DFT results

trigonal CuF$_6$InRb (#149); rSCAN (remark: doubtful: it includes the strain energy of another functional's geometry); formation energy -2.5 eV/atom
trigonal AsGa$_2$In$_2$P$_3$ (#156); GGA-PBEsol; formation energy -0.2 eV/atom
WPt4SSe9 (P3m1); HSE (remark: doubtful: it includes the strain energy of another functional's geometry); formation energy -0.4 eV/atom
rhombohedral F$_6$PtRb (#166); DFT-LDA (remark: doubtful: it includes the strain energy of another functional's geometry); formation energy -1.9 eV/atom
orthorhombic SnTa$_5$ (#65); PET-MAD-S 1.6 (machine-learned potential); formation energy 0.0 eV/atom
tetragonal N$_4$Zr$_5$ (#87); SCAN+rVV10 (remark: doubtful: it includes the strain energy of another functional's geometry); formation energy -1.9 eV/atom
hexagonal CuLa$_3$PbS$_7$ (#173); PET-OMat-S (machine-learned potential); formation energy -1.5 eV/atom
monoclinic BaBiPS$_4$ (#12); TM (remark: doubtful: it includes the strain energy of another functional's geometry); formation energy -0.9 eV/atom
rhombohedral C$_2$SiTi (#160); rSCAN; formation energy -0.2 eV/atom
rhombohedral Mg$_7$S$_5$SeTe (#160); r²SCAN; formation energy -1.5 eV/atom
Sn3Si4Ge7 (R3m), R3m order with 14% unlike pairs; PET-OMat-S (machine-learned potential); formation energy 0.1 eV/atom
NdZnAl (P-62m); r²SCAN; formation energy -0.4 eV/atom
trigonal MoSe$_8$Sn$_2$W (#156); rev-vdW-DF2; formation energy -0.3 eV/atom
monoclinic Co$_2$Cu$_8$Pt (#12); GGA-PBEsol; formation energy 0.1 eV/atom
monoclinic C$_7$H$_5$BrTe$_2$ (#4); rVV10; formation energy 0.2 eV/atom
monoclinic Ni$_2$Si$_2$Zn (#12); r²SCAN; formation energy -0.3 eV/atom
monoclinic Ca$_2$CrO$_6$Sb (#12); GGA-PBEsol; formation energy -2.3 eV/atom
orthorhombic As$_3$CsHg$_2$Mg$_2$ (#47); GGA-PBEsol; formation energy -0.4 eV/atom
Ba2LuBiO6 (C2/m); GGA-PBEsol; formation energy -2.5 eV/atom
La5ScSb6 (C2/m); r²SCAN; formation energy -1.4 eV/atom
rhombohedral CoTa$_2$W (#166); r²SCAN; formation energy 0.4 eV/atom
NbRu5CuAl5 (I-4m2); SevenNet-l3i5 (machine-learned potential); formation energy -0.6 eV/atom
orthorhombic Ag$_2$CdGeSe$_2$Te$_2$ (#42); r²SCAN; formation energy -0.3 eV/atom
tetragonal Ag$_2$GeMnSe$_4$ (#121); PET-OMat-S (machine-learned potential); formation energy -0.3 eV/atom
monoclinic GeSi$_5$Y$_4$ (#12); PET-MAD-S 1.6 (machine-learned potential); formation energy -0.7 eV/atom
beta-CrO$_4$P (#63), FM state; optB88-vdW (remark: doubtful: it includes the strain energy of another functional's geometry); formation energy -2.2 eV/atom
cubic Os$_2$SnZr (#225); RPA@r²SCAN; formation energy -0.3 eV/atom
Ni7Zn3 (C2/m); DFT-LDA (remark: doubtful: it includes the strain energy of another functional's geometry); formation energy -0.2 eV/atom
tetragonal C$_5$Nb$_4$ (#87); r²SCAN-L (remark: doubtful: it includes the strain energy of another functional's geometry); formation energy -0.2 eV/atom
hexagonal B$_2$Pt$_3$Y (#191); HSE; formation energy -0.7 eV/atom
trigonal Ge$_5$SiSn$_6$ (#156); r²SCAN+rVV10 (remark: doubtful: it includes the strain energy of another functional's geometry); formation energy 0.1 eV/atom
tetragonal C$_4$Hf$_3$Mo (#139); PET-MAD-S 1.6 (machine-learned potential); formation energy -0.8 eV/atom